Simulation summary

r2SCAN gives Y2Sc2Si2C (I4/mmm) a shortest Sc–C distance of 2.19 Å, a shortest Y–C distance of 2.49 Å and a shortest Sc–Si distance of 2.96 Å. r2SCAN predicts that Ag6AuIn (P4/mmm) has an Ag–Ag nearest-neighbor distance of 2.90 Å, a shortest Ag–Au distance of 2.90 Å and a shortest Ag–In distance of 2.94 Å. r2SCAN gives Al8Rh2Sr (No. 55) a shortest Rh–Al distance of 2.38 Å and a shortest Sr–Al distance of 3.21 Å. r2SCAN+U predicts that Ra2PuO2(PO4)2 (C2/m) has a shortest P–O distance of 1.52 Å, a shortest Pu–O distance of 1.75 Å and a shortest Ra–O distance of 2.74 Å. r2SCAN gives NaVTeO5 (P21/c) a shortest V–O distance of 1.64 Å, a shortest Te–O distance of 1.91 Å and a shortest Na–O distance of 2.40 Å. r2SCAN gives Sn3Sc (No. 63) a Sn–Sn nearest-neighbor distance of 2.93 Å and a shortest Sc–Sn distance of 3.10 Å. r2SCAN gives Rh4ZrSc5 (No. 123) a shortest Sc–Rh distance of 2.77 Å and a shortest Sc–Zr distance of 3.22 Å. r2SCAN gives NiPt4Au (P4/mmm) a shortest Ni–Pt distance of 2.60 Å, an Au–Au nearest-neighbor distance of 2.77 Å and a Pt–Pt nearest-neighbor distance of 2.77 Å. r2SCAN predicts that Sn4Au2Ag (No. 166) has a shortest Au–Sn distance of 2.77 Å, a shortest Ag–Au distance of 2.80 Å and a shortest Ag–Sn distance of 2.96 Å. r2SCAN+rVV10 gives UDy2Rb2S6 (No. 12) a shortest U–S distance of 2.71 Å, a shortest Dy–S distance of 2.74 Å and a shortest Rb–S distance of 3.33 Å. r2SCAN gives Pd3IrBa2Sb4 (No. 115) a shortest Ir–Sb distance of 2.69 Å, a shortest Pd–Sb distance of 2.69 Å and a shortest Ba–Ir distance of 3.56 Å. r2SCAN+U predicts that copper metaphosphate (No. 15) has a shortest P–O distance of 1.48 Å and a shortest Cu–O distance of 1.93 Å.